Simulation summary

With r²SCAN, we obtain for the (100) surface of NiIn3 (space group P42/mnm) (6.8 Å film) an E_surf of 0.84 J/m^2.
Calculations on Pt₄Co₃NiGa₄ (space group P1̄) with r²SCAN yield a crystallographic density D_x of 13.23 g/cc, a mean NN distance of 2.556 Å, an a-axis length of 4.590 Å, a unit cell dimension b of 6.221 Å, a lattice parameter c of 6.463 Å and an average distance d_avg from Ni to the 12 nearest atoms of 2.686 Å.
With r²SCAN, we obtain for ScSbSe (space group P4/nmm) a formation energy per atom of -1.25 eV atom⁻¹.
With GGA-PBEsol, we obtain for the point defect As_Si (4-fold site) in ThRuSi₃ (space group I4mm) (substitution level 1/15) an average DOS within approximately ±0.4 eV of the Fermi level of 0.406 states/eV per atom.
With vdW-DF3-opt2, we obtain for the (100) Ba₈La surface (space group I4/mmm) (slab thickness = 6.3 Å) a computed bandgap of 0.00 eV.
With HSE, we obtain for the point defect Fe_Cu in chalcopyrite CuAlS₂ (substitution level 1/8) (remark: doubtful: it includes the strain energy of another functional's geometry) a substitutional energy of 0.44 eV.
Calculations on the point defect Hg_Ag in AgVF₆ (space group R3̄) (substitution level 1/4) with r²SCAN yield a cell spin magnetic moment of 1 μ_B and a maximum atom-resolved spin moment of 0.325 μ_B.
With r²SCAN+D3(BJ), we obtain for the point defect Sb_S (site 2 of 4) in RbVP₂S₇ (space group C2) (substitution level 1/28) (remark: doubtful: it includes the strain energy of another functional's geometry) a substitutional energy of 2.46 eV.
Calculations on NdH₂O₂Cl (space group P2₁/m) with GGA-PBEsol yield a maximum atom-resolved spin moment of 2.900 μ_B.
With r²SCAN+rVV10, we obtain for a sheet of Zr₃TaSe₈ (space group R3̄m) (number of layers: 1) an energy of cleavage of 0.29 J/m^2.
Calculations on the neutral point defect Va_Y (next to 5 Se and 1 Si) in Y₅SiSe₄ (space group I4/m) (30 atoms per supercell) with r²SCAN yield an average outward breathing displacement of the defect's nearest neighbours of 0.014 Å and a maximum change in position of a host atom of 0.056 Å.
With HSE, we obtain for β-ThSi₂ (remark: doubtful: it includes the strain energy of another functional's geometry) a formation energy per atom of -0.65 eV atom⁻¹. In the lab, it shows a formation enthalpy of -174.1 kJ/mol, or -0.6015 eV/atom (hexagonal, 298 K).
Calculations on the point defect P_Se in chalcopyrite AgInSe₂ (space group I4̄2d) (substitution level 1/20) with r²SCAN yield an a-axis length of 6.139 Å, a lattice parameter c of 11.82 Å, an average distance from the dopant site to its 4 nearest neighbors of 2.459 Å and a relative change in volume per atom of -0.862 %.
With r²SCAN, we obtain for the (100) surface of Cr4Ru (space group I4/m) (6.4 Å film) a work function φ of 4.32 eV.
With GGA-PBEsol, we obtain for the neutral point defect Va_Pt (site 2 of 4) in Ta₂Pt₉Al (space group P4/mmm) (24 atoms per supercell) an average DOS within approximately ±0.4 eV of the Fermi level of 0.518 states/eV per atom.
With r²SCAN, we obtain for Mn substituting for Co (next to 6 Co and 6 Cu) in Co4NiCu3 (space group R-3m) (1 in 16) an average DOS within approximately ±0.4 eV of the Fermi level of 0.795 states/eV per atom, an electron spin polarization in an energy window around E_F of -66.47 % and a maximum atom-resolved spin moment of 3.511 μ_B.
With v2-sregTM, we obtain for the (010) surface of SrW2O6 (space group C2/m) (8.8 Å film) an ionisation energy of 5.97 eV.
Calculations on TlMnVBr₆ (space group P312) with r²SCAN (remark: doubtful: the run may have ended in a false, metastable or unconverged electronic or spin state) yield an average DOS within approximately ±0.4 eV of the Fermi level of 0.432 states/eV per atom.
Calculations on the neutral point defect Va_Ti (site 1 of 2) in Ti₆GaSi (space group P6̄m2) (24 atoms per supercell) with optB88-vdW yield an average DOS within approximately ±0.4 eV of the Fermi level of 1.126 states/eV per atom.
With GGA-PBEsol, we obtain for a neutral H interstitial in Cd2Zn3Te5 (space group Cm) (30-atom cell) (remark: doubtful: two programs disagree under PBEsol) a maximum atom-resolved spin moment of 0.330 μ_B.
With rVV10, we obtain for a neutral S vacancy (site 6 of 8) in TaNb2WS8 (space group R3m) (36-atom cell, from the pure elements) a defect formation energy of 2.47 eV.
Calculations on the point defect Cl_Br in NaBrF₂ (space group P6₃/mmc) (substitution level 1/8) with MACE-MPA-0 (machine-learned potential) yield a substitutional energy of 0.34 eV.
With GGA-PBEsol, we obtain for the (101̄0) Sr₂RhGa₆ surface (space group P3̄m1) (slab thickness = 5.2 Å) a work function φ of 2.71 eV.
With r²SCAN, we obtain for the point defect O_N in Sc₈C₄N (space group R3̄m) (substitution level 1/4) an a-axis length of 6.628 Å, a lattice parameter c of 16.19 Å, an average distance from the dopant site to its 6 nearest neighbors of 2.377 Å and a relative change in volume per atom of -0.203 %.
Calculations on the (110) WCr surface (space group Pm3̄m) (slab thickness = 6.4 Å) with PET-OMat-S (machine-learned potential) yield an E_surf of 3.26 J/m^2.
With WC, we obtain for Ba₂CaAu (space group P4mm) an average DOS within approximately ±0.4 eV of the Fermi level of 0.931 states/eV per atom.
Calculations on NiPdAuZn3 (space group I4/mmm) with SevenNet-0 (machine-learned potential) (remark: doubtful: it relaxed to a cell whose proportions differ from the given one's by over 8%) yield a B_0 of 132 GPa.
Calculations on Hf₂Pd₂Cu₂InGa (space group P4̄m2) with rMS-RPBEl yield an average DOS within approximately ±0.4 eV of the Fermi level of 0.376 states/eV per atom.
With r²SCAN, we obtain for the point defect Pb_In in In₂GaAlTe₄ (space group I4̄2m) (substitution level 1/8) (remark: doubtful: the cell's symmetry or starting geometry may have kept it from a lower structure) a substitutional energy of 0.27 eV.
With r²SCAN, we obtain for a neutral P vacancy (next to 4 Al) in InAl5P6 (space group C222) (24-atom cell, from the pure elements) a defect formation energy of 4.63 eV.
Calculations on the point defect Cd_Mg in MgPtAgGa (space group F4̄3m) (substitution level 1/8) with GGA-PBEsol (remark: doubtful) yield an average DOS within approximately ±0.4 eV of the Fermi level of 0.322 states/eV per atom.
Calculations on the (100) surface of TaNb3C2 (space group Pmn21) (9.2 Å film) with SG4 yield an average DOS within approximately ±0.2 eV of the Fermi level of 0.578 states/eV per atom.